DFT results

r²SCAN+rVV10 predicts that antipolar orthorhombic (Pbca) Hf0.5Zr0.5O2 with Ti on 6.25% of the cation sites (clamped to the polar phase's (111) plane at +2% biaxial strain, in its own lowest orientation, one quasi-random Hf15Zr15Ti2O64 cell) has an effective coordination number of O of 3.4 and a mean bond length of O of 2.144 Å.